formula; symmetry; functional; remark; Ag2HgSiSeTe3–Na2HgSiSeTe3 mixing energy (Cm endmembers as reference) [meV/atom]
NaAgHgSiSeTe3; P1; DFT-r2SCAN; doubtful: the cell and its end members may not have kept one structure; 13.88